First-principles data

When tetragonal SnPd$_5$Y (space group P4/mmm, No. 123) is calculated with HSE06, the average volume per atom is 18.0 A^3/atom. We ran rSCAN on orthorhombic Li$_2$GeSe$_3$ (space group Imm2, No. 44) and found that its average volume per atom is 23.6 A^3/atom. When trigonal MgP$_2$O$_6$ (space group P$\bar{3}$1m, No. 162) (same cell size and shape as MgAs$_2$O$_6$) is calculated with r2SCAN+D4, the calculated smallest direct gap is 4.674 eV. When rhombohedral InLi$_2$RbCl$_6$ (space group R$\bar{3}$, No. 148) is calculated with PBEsol, the low-frequency dielectric constant is 6.7. When monoclinic Pb$_2$SnCa$_3$Te$_6$ (space group C2/m, No. 12) is calculated with PBEsol, the effective mass of electrons is 0.12 mₑ. When B20 AlPt (space group P2$_1$3, No. 198) (uniaxially strained by +3.6% along [111]) is calculated with HISS, the D(E) averaged from about 0.2 eV below to about 0.2 eV above E$_F$ is 0.150 states/eV per atom, the strain energy is 12.96 meV/atom and the applied uniaxial stress (σ > 0 for tension) is 7.939 GPa. When Sc3Se2S (space group Cmcm) is calculated with r2SCAN, the average volume per atom is 19.8 A^3/atom. When tetragonal Zn$_2$CoZr$_3$ (space group P4/mmm, No. 123) is calculated with r2SCAN+rVV10 (remark: not the ground state; doubtful), the ΔE$_f$ is -0.25 eV/atom.